## AlGaAs2 on −0.4%-strained GaAs (anion first)
PBEsol results
magnitude of the lattice strain in the barrier layer: 0.532 %